GGA-PBEsol gives the band of the P-H stretch of PH2 bonded to Ge (one mode per cell) at the reacting site after the step PH3(g) → PH2* + H* (at the two atoms of one dimer (bare Ge and bare Ge)) on bare Si(001)-2×1 (A_cell = 2.4 nm²) (remark: the product may have lower forms) a mean bond length ⟨r⟩ of the stretching bonds of 1.441 Å. r2SCAN+rVV10 gives the band of the antisymmetric C-H stretch of CH3 bonded to N (the highest in wavenumber of 3 such; one mode per cell) at the reacting site after the step O-H* + O-Hf(C5H5)(NMe2)2* → (O)2Hf(C5H5)(NMe2)* + HNMe2 (earlier: HfCp(NMe2)3 binds at O-H and loses NMe2 as HNMe2) on amorphous SiO2 with 4.1 OH per nm² (1.5 nm² cell) (remark: one small patch, and a learned potential made the glass; the product may have lower forms) a mean bond length ⟨r⟩ of the stretching bonds of 1.092 Å and a Cartesian interatomic force constant along the bond of 30.3 eV/Å². r2SCAN+rVV10 gives the band of the antisymmetric C-H stretch of CH3 bonded to O (mixed with the symmetric C-H stretch of CH3 bonded to C; 2 modes per cell) at the reacting site after the step N-H* + Hf(MeCp)2Me(OMe) → N-Hf(MeCp)2(OMe)* + CH4 on β-Si3N4(0001) covered with NH2 (6.0 nm⁻²) and NH (6.0 nm⁻²) (A_cell = 1.5 nm²) (remark: the product may have lower forms) a mean bond length ⟨r⟩ of the stretching bonds of 1.098 Å, a Cartesian interatomic force constant along the bond of 28.2 eV/Å² and a proportion of the band due to the named motion of 77 %.